Computed values

crystal	system	method	remark	Fermi-level-independent charge state in the band gap of amorphous In2O3 [e]
O vacancy with 2 Al occupying the place of 2 neighboring Hf in the interfacial region of amorphous HfO2 on amorphous In2O3	5.4 Å into the amorphous HfO2 from interface 1	HSE06	one site in one model; shallow levels aren't counted; includes a wider rearrangement of the stack	0.00